Within r2SCAN's bands fitted to HSE06's (with spin-orbit coupling), Ba2Cu2O5 (Pna2_1) is found to have an Eg of the adopted band structure in HSE06 with spin-orbit interaction of 2.51 eV.